Computed values

1. regular O atom near the a-Al2O3/a-In3GaZn2O8 interface, 3.9 Å into the amorphous In3GaZn2O8 from interface 1, total charge +1, reaction: O-H → H on another O, sought towards the channel's middle: r²SCAN + harmonic transition-state theory (remark: one path at one site in one model; may include a change elsewhere in the stack; only H's modes are counted, with one too many at the saddle; no tunnelling; not checked against measurements) kinetic isotope effect on the forward rate, hydrogen over deuterium (at 125 °C) 1.0, kinetic isotope effect on the forward rate, hydrogen over deuterium (at 400 °C) 1.0
2. a Si dangling bond (backed by two Ge and one O) near the interface of HfO2/SiO2 on Si0.75Ge0.25(001) strained to Si, 0.4 Å into the Si0.75Ge0.25 from interface 4, the lower (001) face of Si0.75Ge0.25 against SiO2, total charge 0, reaction: among the atoms of Si-H + HCl, a step that breaks Si-H, O-H and Hf-Cl and forms Si-Cl and H-H: r²SCAN + harmonic transition-state theory (remark: one path at one site in one model; a more direct path may be much lower; only H's modes are counted, with one too many at the saddle; no tunnelling; not checked against measurements) kinetic isotope effect on the forward rate, hydrogen over deuterium (at 125 °C) 2.1, kinetic isotope effect on the forward rate, hydrogen over deuterium (at 400 °C) 1.3
3. oxygen vacancy near the a-HfO2/a-In3GaZn2O8 interface, 0.5 Å into the amorphous In3GaZn2O8 from interface 1, total charge +2, reaction: H in the O vacancy + H on a nearby anion → the vacancy + H2: r²SCAN + harmonic transition-state theory (remark: one path at one site in one model; the reactants have a lower arrangement; only H's modes are counted, with one too many at the saddle; no tunnelling; not checked against measurements) kinetic isotope effect on the forward rate, hydrogen over deuterium (at 125 °C) 2.3, kinetic isotope effect on the forward rate, hydrogen over deuterium (at 400 °C) 1.6
4. a Si dangling bond (backed by three O) near the interface of SiO2 on the polar faces of 4H-SiC, 4.6 Å into the amorphous SiO2 from interface 1, the Si face, (0001), of 4H-SiC against SiO2, total charge 0, reaction: Si-H + H′2 → Si-H′ + HH′: r²SCAN + harmonic transition-state theory (remark: one path at one site in one model; only H's modes are counted; no tunnelling; the same calculation in HSE06 missed its lab check) kinetic isotope effect on the forward rate, hydrogen over deuterium (at 125 °C) 1.6, kinetic isotope effect on the forward rate, hydrogen over deuterium (at 400 °C) 1.8, kinetic isotope effect on the reverse rate, hydrogen over deuterium (at 125 °C) 1.6, kinetic isotope effect on the reverse rate, hydrogen over deuterium (at 400 °C) 1.8
5. oxygen vacancy near the a-Al2O3/a-InGaZn4O7 interface, 1.0 Å into the amorphous InGaZn4O7 from interface 1, total charge +1, reaction: H in the O vacancy → the vacancy + H on a nearby anion: r²SCAN + harmonic transition-state theory (remark: one path at one site in one model; only H's modes are counted; no tunnelling; not checked against measurements) kinetic isotope effect on the forward rate, hydrogen over deuterium (at 125 °C) 1.8, kinetic isotope effect on the forward rate, hydrogen over deuterium (at 400 °C) 1.6, kinetic isotope effect on the reverse rate, hydrogen over deuterium (at 125 °C) 4.8, kinetic isotope effect on the reverse rate, hydrogen over deuterium (at 400 °C) 2.6
6. vacant S site near the interface between a monolayer of MoS2 and its h-BN overlayer, 1.5 Å into the monolayer MoS2 from interface 1, total charge +1, reaction: H in the S vacancy → the vacancy + H on a nearby anion: r²SCAN+rVV10 + harmonic transition-state theory (remark: one path at one site in one model; may include a change elsewhere in the stack; only H's modes are counted; no tunnelling; not checked against measurements) kinetic isotope effect on the forward rate, hydrogen over deuterium (at 125 °C) 1.0, kinetic isotope effect on the forward rate, hydrogen over deuterium (at 400 °C) 1.2, kinetic isotope effect on the reverse rate, hydrogen over deuterium (at 125 °C) 2.9, kinetic isotope effect on the reverse rate, hydrogen over deuterium (at 400 °C) 1.9
7. regular Si-O bond near the interface of SiO2 on Si0.5Ge0.5(001) strained to Si, 0.6 Å into the Si0.5Ge0.5 from interface 1, total charge 0, reaction: Si-O + H2 → Si-H + H-O: r²SCAN + harmonic transition-state theory (remark: one path at one site in one model; the reactants have a lower arrangement; only H's modes are counted; no tunnelling; not checked against measurements) kinetic isotope effect on the forward rate, hydrogen over deuterium (at 125 °C) 2.0, kinetic isotope effect on the forward rate, hydrogen over deuterium (at 400 °C) 2.0
8. an O vacancy near the interface of amorphous Al2O3 on amorphous InGa3Zn2O8, 1.3 Å into the amorphous Al2O3 from interface 2, total charge +2, reaction: H in the O vacancy + H on a nearby anion → the vacancy + H2: r²SCAN + harmonic transition-state theory (remark: one path at one site in one model; the reactants have a lower arrangement; only H's modes are counted, with one too many at the saddle; no tunnelling; not checked against measurements) kinetic isotope effect on the forward rate, hydrogen over deuterium (at 125 °C) 1.7, kinetic isotope effect on the forward rate, hydrogen over deuterium (at 400 °C) 1.2
9. oxygen vacancy near the a-HfO2/a-SiO2 interface, 0.8 Å into the amorphous SiO2 from interface 1, total charge 0, reaction: the O vacancy + H2 → 2 H on its cations: r²SCAN + harmonic transition-state theory (remark: one path at one site in one model; the bonds that change differ from those named; may include a change elsewhere in the stack; only H's modes are counted; no tunnelling; not checked against measurements) kinetic isotope effect on the forward rate, hydrogen over deuterium (at 125 °C) 1.6, kinetic isotope effect on the forward rate, hydrogen over deuterium (at 400 °C) 1.8, kinetic isotope effect on the reverse rate, hydrogen over deuterium (at 125 °C) 2.9, kinetic isotope effect on the reverse rate, hydrogen over deuterium (at 400 °C) 2.0
10. a regular Si-O bond near the interface of amorphous SiO2 on amorphous InGaZnO4, 0.1 Å into the amorphous InGaZnO4 from interface 2, total charge 0, reaction: Si-O + H2O → Si-OH + H-O: r²SCAN + harmonic transition-state theory (remark: one path at one site in one model; only H's modes are counted, with one too many at the saddle; no tunnelling; not checked against measurements) kinetic isotope effect on the forward rate, hydrogen over deuterium (at 125 °C) 1.9, kinetic isotope effect on the forward rate, hydrogen over deuterium (at 400 °C) 1.5
11. a regular Si-Si bond near the interface of SiO2 on Si(001) (model 3), 1.6 Å into the Si from interface 1, total charge 0, reaction: Si-Si + H2O → Si-OH + H-Si: r²SCAN + harmonic transition-state theory (remark: one path at one site in one model; may include a change elsewhere in the stack; only H's modes are counted; no tunnelling; not checked against measurements) kinetic isotope effect on the forward rate, hydrogen over deuterium (at 125 °C) 4.3, kinetic isotope effect on the forward rate, hydrogen over deuterium (at 400 °C) 2.5, kinetic isotope effect on the reverse rate, hydrogen over deuterium (at 125 °C) 1.8, kinetic isotope effect on the reverse rate, hydrogen over deuterium (at 400 °C) 1.6
12. oxygen vacancy near the a-HfO2/a-InGaZnO4 interface, 1.0 Å into the amorphous InGaZnO4 from interface 1, total charge +2, reaction: H in the O vacancy + H on a nearby anion → the vacancy + H2: r²SCAN + harmonic transition-state theory (remark: one path at one site in one model; only H's modes are counted; no tunnelling; not checked against measurements) kinetic isotope effect on the forward rate, hydrogen over deuterium (at 125 °C) 3.6, kinetic isotope effect on the forward rate, hydrogen over deuterium (at 400 °C) 2.2, kinetic isotope effect on the reverse rate, hydrogen over deuterium (at 125 °C) 2.4, kinetic isotope effect on the reverse rate, hydrogen over deuterium (at 400 °C) 2.1
13. an O vacancy near the interface of amorphous HfO2 on amorphous In2O3, 1.3 Å into the amorphous In2O3 from interface 1, total charge +1, reaction: H in the O vacancy → the vacancy + H on a nearby anion: r²SCAN + harmonic transition-state theory (remark: one path at one site in one model; only H's modes are counted; no tunnelling; not checked against measurements) kinetic isotope effect on the forward rate, hydrogen over deuterium (at 125 °C) 1.9, kinetic isotope effect on the forward rate, hydrogen over deuterium (at 400 °C) 1.6
14. germanium dangling bond with two Ge neighbors and one O neighbor, near the interface between Ge(001) and Al2O3, 0.9 Å into the Ge from interface 1, the upper (001) face of Ge against Al2O3, total charge 0, reaction: Ge• + H2 → Ge-H + H: r²SCAN + harmonic transition-state theory (remark: one path at one site in one model; the released atom ends up bonded, not free; only H's modes are counted; no tunnelling; not checked against measurements) kinetic isotope effect on the forward rate, hydrogen over deuterium (at 125 °C) 4.0, kinetic isotope effect on the forward rate, hydrogen over deuterium (at 400 °C) 2.8
15. N dangling bond (backed by two Si) near the interface of Si3N4 on the polar faces of GaN, 3.3 Å into the amorphous Si3N4 from interface 2, the N face, (000-1), of GaN against Si3N4, total charge 0, reaction: N• + H2 → N-H + H: r²SCAN + harmonic transition-state theory (remark: one path at one site in one model; the released atom ends up bonded, not free; more than one step, with one saddle converged; only H's modes are counted; no tunnelling; not checked against measurements) kinetic isotope effect on the forward rate, hydrogen over deuterium (at 125 °C) 3.1, kinetic isotope effect on the forward rate, hydrogen over deuterium (at 400 °C) 2.3
16. V_O near the a-SiO2/β-Ga2O3(-201) interface, 1.0 Å into the β-Ga2O3 from interface 1, total charge +1, reaction: H in the O vacancy → the vacancy + H on a nearby anion: r²SCAN + harmonic transition-state theory (remark: one path at one site in one model; only H's modes are counted; no tunnelling; not checked against measurements) kinetic isotope effect on the forward rate, hydrogen over deuterium (at 125 °C) 1.7, kinetic isotope effect on the forward rate, hydrogen over deuterium (at 400 °C) 1.5, kinetic isotope effect on the reverse rate, hydrogen over deuterium (at 125 °C) 4.2, kinetic isotope effect on the reverse rate, hydrogen over deuterium (at 400 °C) 2.5
17. single O vacancy near where Al2O3 meets the As-terminated (001) face of In0.5Ga0.5As, 5.2 Å into the amorphous Al2O3 from interface 1, the upper As-terminated (001) face of In0.5Ga0.5As against Al2O3, total charge +1, reaction: H in the O vacancy → the vacancy + H on a nearby anion: r²SCAN + harmonic transition-state theory (remark: one path at one site in one model; only H's modes are counted; no tunnelling; not checked against measurements) kinetic isotope effect on the forward rate, hydrogen over deuterium (at 125 °C) 1.9, kinetic isotope effect on the forward rate, hydrogen over deuterium (at 400 °C) 1.6
18. a regular Ga-O bond near the interface of Al2O3 on GaN(0001), 0.1 Å into the amorphous Al2O3 from interface 1, the Ga face, (0001), of GaN against Al2O3, total charge 0, reaction: Ga-O + H2 → Ga-H + H-O: r²SCAN + harmonic transition-state theory (remark: one path at one site in one model; only H's modes are counted; no tunnelling; not checked against measurements) kinetic isotope effect on the forward rate, hydrogen over deuterium (at 125 °C) 2.3, kinetic isotope effect on the forward rate, hydrogen over deuterium (at 400 °C) 2.1, kinetic isotope effect on the reverse rate, hydrogen over deuterium (at 125 °C) 2.7, kinetic isotope effect on the reverse rate, hydrogen over deuterium (at 400 °C) 1.9
19. Si dangling bond back-bonded to three O atoms near the interface of SiO2 on Si0.75Ge0.25(001) strained to Si, 3.6 Å into the amorphous SiO2 from interface 2, total charge 0, reaction: Si-H + H2O → Si-OH + H2: r²SCAN + harmonic transition-state theory (remark: one path at one site in one model; only H's modes are counted; no tunnelling; not checked against measurements) kinetic isotope effect on the forward rate, hydrogen over deuterium (at 125 °C) 4.2, kinetic isotope effect on the forward rate, hydrogen over deuterium (at 400 °C) 2.5
20. Si dangling bond with two Si and one O back bonds near the interface of Si(001) with a Hf0.5Zr0.5O2/SiO2 stack, 0.5 Å into the Si from interface 4, the lower (001) face of Si against SiO2, total charge 0, reaction: Si• + H2 → Si-H + H: r²SCAN + harmonic transition-state theory (remark: one path at one site in one model; the released atom ends up bonded, not free; only H's modes are counted; no tunnelling; the same calculation in HSE06 missed its lab check) kinetic isotope effect on the forward rate, hydrogen over deuterium (at 125 °C) 4.3, kinetic isotope effect on the forward rate, hydrogen over deuterium (at 400 °C) 2.7, kinetic isotope effect on the reverse rate, hydrogen over deuterium (at 125 °C) 4.1, kinetic isotope effect on the reverse rate, hydrogen over deuterium (at 400 °C) 2.2
21. undercoordinated Si atom with a dangling bond and bonds to one O and two Si near the dielectric-semiconductor interface in model 2 of the HfO2/SiO2/Si(001) stack, 0.5 Å into the Si from interface 1, the upper (001) face of Si against SiO2, total charge +1, reaction: Si-H + H in a bond of the channel → bare Si + H2: r²SCAN + harmonic transition-state theory (remark: one path at one site in one model; only H's modes are counted; no tunnelling; the same calculation in HSE06 missed its lab check) kinetic isotope effect on the forward rate, hydrogen over deuterium (at 125 °C) 2.2, kinetic isotope effect on the forward rate, hydrogen over deuterium (at 400 °C) 1.7, kinetic isotope effect on the reverse rate, hydrogen over deuterium (at 125 °C) 2.2, kinetic isotope effect on the reverse rate, hydrogen over deuterium (at 400 °C) 2.1
22. regular O atom near the a-Al2O3/a-InGaZnO4 interface, 6.4 Å into the amorphous InGaZnO4 from interface 1, total charge +1, reaction: among the atoms of O-H, a step that breaks In-O, Zn-O and O-H and forms Zn-O and O-H: r²SCAN + harmonic transition-state theory (remark: one path at one site in one model; a more direct path may be much lower; only H's modes are counted, with one too many at the saddle; no tunnelling; not checked against measurements) kinetic isotope effect on the forward rate, hydrogen over deuterium (at 125 °C) 1.7, kinetic isotope effect on the forward rate, hydrogen over deuterium (at 400 °C) 1.4, kinetic isotope effect on the reverse rate, hydrogen over deuterium (at 125 °C) 1.7, kinetic isotope effect on the reverse rate, hydrogen over deuterium (at 400 °C) 1.3
23. Ga dangling bond back-bonded to three N atoms near the interface of SiO2 on the polar faces of GaN, 0.7 Å into the GaN from interface 1, the Ga face, (0001), of GaN against SiO2, total charge 0, reaction: Ga• + NH3 → Ga-NH2 + H: r²SCAN + harmonic transition-state theory (remark: one path at one site in one model; the released atom ends up bonded, not free; only H's modes are counted, with one too many at the saddle; no tunnelling; not checked against measurements) kinetic isotope effect on the forward rate, hydrogen over deuterium (at 125 °C) 3.6, kinetic isotope effect on the forward rate, hydrogen over deuterium (at 400 °C) 1.9
24. •N≡Ga2Al center near the Si3N4 interface with polar Al0.25Ga0.75N surfaces, 0.9 Å into the Al0.25Ga0.75N from interface 2, the N face, (000-1), of Al0.25Ga0.75N against Si3N4, total charge 0, reaction: N• + H2 → N-H + H: r²SCAN + harmonic transition-state theory (remark: one path at one site in one model; the released atom ends up bonded, not free; only H's modes are counted; no tunnelling; not checked against measurements) kinetic isotope effect on the forward rate, hydrogen over deuterium (at 125 °C) 2.8, kinetic isotope effect on the forward rate, hydrogen over deuterium (at 400 °C) 2.2, kinetic isotope effect on the reverse rate, hydrogen over deuterium (at 125 °C) 4.3, kinetic isotope effect on the reverse rate, hydrogen over deuterium (at 400 °C) 2.3